Pca2₁ Hf₀.₅Zr₀.₅O₂ with 12.5% Ce on the cation sites, (001) thin film, in-plane biaxial strain -2%, one Hf₁₄Zr₁₄Ce₄O₆₄ quasirandom supercell, homogeneous ferroelectric switching along the polar/spacer layer-exchange path | r2SCAN+rVV10 | volume per cation site (at the transition state): 33.54 Å³ | calculated band gap (at the transition state): 2.55 eV
the reaction MoOF4* → MoF4* + O* on Mo(110) precovered with 10.7 NH per nm², 1.12 nm² cell | r2SCAN+rVV10//rev-vdW-DF2 (remark: the same calculation in rev-vdW-DF2 missed its lab check on clean surfaces' barriers; the barrier may be too high, as the path starts above the reactants' lowest state; the layer rearranges into a higher form than its reference, and a lower one may exist; no saddle, and the path may rise further) | energy of the proposed path's top above the adsorbed reactant: 0.90 eV | energy of the proposed path's top relative to the gas-phase reactant: -2.07 eV
GeH₄ on an initially clean (110) surface of InP, adsorbed without dissociation, 0.68/nm² | RPBE-D3//r2SCAN+rVV10 (remark: the same calculation in r2SCAN+rVV10 missed its lab check) | adsorption energy (negative if bound): -0.27 eV
amorphous InGaZnO_x (In/Ga/Zn molar ratio 10/1/1), In atom (bonded to 5 O; to 6 O without the defect; 2.13 Å from the defect) at an O vacancy (charge +2; the missing O was bonded to 4 In; nearest metals In at 2.1 Å, In at 2.2 Å, In at 2.5 Å, In at 2.6 Å and Zn at 3.4 Å) | HSE06 on r2SCAN geometries (remark: such values missed their lab check, which had only other elements; a learned potential made the glass; the sign means little, as η is near 1) | quadrupole coupling C_Q of ¹¹⁵In: 169 MHz
O on N's site with added H near the interface of Al2SiO5 on GaN(0001), interface 1 (Al₂SiO₅ on Ga-polar GaN(0001)), 4.1 Å into the GaN | HSE06 (remark: one site in one model; a metastable level; this method missed its lab check) | transition level above valence band of GaN (+1/0): 1.28 eV
indium zinc oxide (amorphous, 1 In per 2 Zn), O atom (bonded to 2 In and 2 Zn; 3.06 Å from the defect) at an O vacancy (charge 0; the missing O was bonded to 2 In and 2 Zn; nearest metals Zn at 2.1 Å, Zn at 2.2 Å, In at 2.3 Å, In at 2.6 Å and Zn at 3.3 Å) | r2SCAN (remark: not checked against measurements; a learned potential made the glass; with the core hole its sign may differ) | initial-state O 1s binding-energy shift (relative to its element's mean in the defect-free film): 0.33 eV | initial-state O 1s binding-energy shift (relative to the same atom without the defect): -0.02 eV
aqueous cleavage of the Si-O bond of Si(OH)2F-OH by F⁻ with NH4⁺, 3 extra explicit H2O, [preassociated etchant] = 1 M, associative mechanism | ωB97M-V/SMD//B3LYP-D4 (remark: this method missed its lab check) | gas-phase electronic part of the Gibbs energy barrier at 25 °C: 34.8 kJ/mol | continuum solvation part of the Gibbs energy barrier at 25 °C: 29.1 kJ/mol | zero-point part of the Gibbs energy barrier at 25 °C: -12.1 kJ/mol | thermal enthalpy part of the Gibbs energy barrier at 25 °C: 1.1 kJ/mol | entropic (-TΔS) part of the Gibbs energy barrier at 25 °C: -2.8 kJ/mol
gas-phase dissociative electron attachment e⁻ + BMe2(NEt2) → BMe(NEt2)⁻ + CH3 | CCSD(T)//ωB97X-D3(BJ) (remark: not checked against measurements) | thermochemical threshold energy at 0 K: 4.34 eV
aqueous cleavage of the Ga-O bond of Ga(OH)2(H2O)-OZn(OH)(H2O)2 (a cluster model of an oxide of In, Ga, Zn or Sn, such as IGZO or ITO) by water, neat H₂O, hydrolytic route, 3 added explicit H₂O | PBE0-D3(BJ)/SMD//B3LYP-D4 (remark: this method missed its lab check; the metal has fewer neighbors than in many solids, so may react far more easily than its film; the metal may hold too few waters; ωB97M-V's barriers on metals are below measured ones; forms with a further bridge, which can be much lower, were left out) | Gibbs energy barrier at 25 °C (largest rise from the reactants or any minimum reached first): 48.8 kJ/mol | log10 of the Eyring rate per bond in s⁻¹ (25 °C, in pure water): 4.2
polar orthorhombic (Pca21) HfO2 with Gd on 12.5% of the cation sites and compensating vacancies on 3.12% of the O sites, clamped to the polar phase's (001) plane at +2% biaxial strain, in its own lowest orientation, one quasi-random Hf28Gd4O62 cell | LDA (remark: not checked against measurements) | shortest edge of the pseudocubic cell: 4.963 Å | middle edge of the pseudocubic cell: 5.124 Å | longest edge of the pseudocubic cell: 5.302 Å
amorphous InGaZnO_x (In/Ga/Zn molar ratio 1/2/1), 18 Zn atoms, quenched, defect-free, sample ID 6 | r2SCAN (remark: not checked against measurements; a learned potential made the glass) | mean initial-state Zn 1s binding-energy shift (of the 13 bonded to 4 O, relative to the mean of all): 0.05 eV | mean initial-state Zn 1s binding-energy shift (of the 5 bonded to 5 O, relative to the mean of all): -0.13 eV
polar orthorhombic (Pca21) Hf0.5Zr0.5O2 with Ba on 3.12% of the cation sites and compensating vacancies on 1.56% of the O sites, clamped to the polar phase's (001) plane at 0% biaxial strain, in its own lowest orientation, one quasi-random Zr16Hf15BaO63 cell | r2SCAN+rVV10 (remark: not checked against measurements) | shortest edge of the pseudocubic cell: 5.043 Å | middle edge of the pseudocubic cell: 5.090 Å | longest edge of the pseudocubic cell: 5.272 Å